DFT results

single Mo-for-Si substitution 5.1 Å under the mixed Si–Ti termination of Ti<sub>5</sub>Si<sub>3</sub>(0001) | r²SCAN+rVV10 on rescaled rev-vdW-DF2 geometries (remark: the same calculation in rev-vdW-DF2 missed its lab check on pure metals; the slab may have a lower magnetic state) | E<sub>sub</sub> (Mo replacing Si, solid Mo and Si as references): 3.14 eV
Ru(10-10) slab with a single Zr-for-Ru substitution at 4.6 Å depth | r²SCAN+rVV10 on rescaled rev-vdW-DF2 geometries (remark: the same calculation in rev-vdW-DF2 missed its lab check on pure metals) | E<sub>sub</sub> (Zr replacing Ru, solid Zr and Ru as references): -0.43 eV
Cu(111) slab with a single Zr-for-Cu substitution at 4.1 Å depth | BEEF-vdW on rescaled rev-vdW-DF2 geometries (remark: the same calculation in rev-vdW-DF2 missed its lab check on pure metals) | E<sub>sub</sub> (Zr replacing Cu, solid Zr and Cu as references): 0.45 eV
(0001) face of titanium with one scandium atom incorporated substitutionally in its first atomic layer | r²SCAN+rVV10 on rescaled rev-vdW-DF2 geometries (remark: the same calculation in rev-vdW-DF2 missed its lab check on pure metals; magnetic, but relaxed without spin) | E<sub>sub</sub> (Sc replacing Ti, solid Sc and Ti as references): -0.42 eV | impurity segregation energy, E(this site) − E(same site type 4.5 Å deep): -0.66 eV
In in place of one Ti atom 2.2 Å below the TiN(100) surface | RPBE on rescaled rev-vdW-DF2 geometries (remark: the same calculation in rev-vdW-DF2 missed its lab check on pure metals) | E<sub>form</sub>(In_Ti) with respect to InH<sub>3</sub>(g) − 3/2 H<sub>2</sub>(g) and solid Ti: 4.47 eV | impurity segregation energy, E(this site) − E(same site type 4.2 Å deep): 0.19 eV
substitutional Zr at a top-layer Si site of Co/Si-terminated CoSi<sub>2</sub>(110) | RPBE on rescaled rev-vdW-DF2 geometries (remark: the same calculation in rev-vdW-DF2 missed its lab check on pure metals) | E<sub>sub</sub> (Zr replacing Si, solid Zr and Si as references): -0.23 eV | impurity segregation energy, E(this site) − E(same site type 3.8 Å deep): -0.65 eV
Hf in place of one Mo atom 4.6 Å below the Mo/Si-terminated tetragonal MoSi2(110) surface | RPBE on rescaled rev-vdW-DF2 geometries (remark: the same calculation in rev-vdW-DF2 missed its lab check on pure metals) | E<sub>sub</sub> (Hf replacing Mo, solid Hf and Mo as references): 1.06 eV
one S_N substitutional defect at 2.4 Å depth under the ε-TaN(10-11) surface with N termination | BEEF-vdW on rescaled rev-vdW-DF2 geometries (remark: the same calculation in rev-vdW-DF2 missed its lab check on pure metals) | substitution energy (S taken from gaseous H2S minus H2, N returned to gaseous NH3 minus 3/2 H2): 2.56 eV | impurity segregation energy, E(this site) − E(same site type 4.8 Å deep): -0.15 eV